{"formula": "Ni2MoS2Se4", "sg": "P3m1", "case": "on the lattice of V2MoS2Se4", "xc": "rVV10", "spectral reflectance at 589 nm [%]": 39.32, "RI at 589 nm": 3.305, "Im(ñ) at 589 nm": 1.804, "RI at 193 nm": 1.545, "Im(ñ) at 193 nm": 1.329}
{"formula": "V2In", "sg": "Cmcm", "xc": "DFT (PBEsol)", "remark": "doubtful: the cells may differ in a second way, such as a distortion that only some of them made, so their differences needn't come from the stated change", "spectral reflectance at 589 nm [%]": 57.67, "RI at 589 nm": 3.821, "RI at 193 nm": 1.465, "Im(ñ) at 193 nm": 2.428}
{"formula": "In2Ga4PSb5", "sg": "P3m1", "xc": "r2SCAN+D4", "spectral reflectance at 589 nm [%]": 39.21, "RI at 589 nm": 4.215, "Im(ñ) at 589 nm": 0.736, "RI at 193 nm": 0.920, "Im(ñ) at 193 nm": 2.385}
{"formula": "ZrNbCN", "sg": "Pmma", "xc": "AM05", "spectral reflectance at 589 nm [%]": 36.74, "RI at 589 nm": 2.463, "Im(ñ) at 589 nm": 1.892, "RI at 193 nm": 2.126, "Im(ñ) at 193 nm": 2.263}